Simulation summary

MgZr4Cu [P4/mmm] / r2SCAN / electric field gradient (EFG) V_zz at magnesium nuclei -1.10 ×10²¹ V/m² / electric field gradient asymmetry η at the magnesium nucleus 0.00 / magnitude of C_Q(Mg) 5.29 MHz / Mg NQR frequency ν_NQR (highest line) 1.59 MHz / electric field gradient (EFG) V_zz at copper nuclei -3.37 ×10²¹ V/m² / electric field gradient asymmetry η at the copper nucleus 0.00
KAuTe [Pmma] / HSE06 / computed min. direct gap 1.25 eV / computed band-gap energy (incl. SOC) 1.13 eV / computed minimum direct band gap with spin-orbit coupling 1.13 eV